Simulation summary

* O3(ads) on clean Ru(0001), coverage 0.99 per nm², reacted: split into 3 × O (on Ru), 2 O-O bonds opened: rev-vdW-DF2 length of the shortest adsorbate-to-surface O-Ru bond 1.97 angstrom
* O2/RuO2(110) adsorption system with a bare substrate, coverage 0.85 × 10¹⁴ cm⁻², molecular state: rev-vdW-DF2 length of the shortest adsorbate-to-surface O-Ru bond 2.01 angstrom
* acac adsorbed on Ru/Si-terminated CsCl-type RuSi(110), acac: acetylacetonate: rev-vdW-DF2 d(O_ads–Ru_surf), shortest 2.18 angstrom, d(C_ads–Ru_surf), shortest 2.24 angstrom, d(O_ads–Si_surf), shortest 1.74 angstrom, largest C-C bond length inside the adsorbate 1.51 angstrom, longest C-O bond length in the adsorbate 1.38 angstrom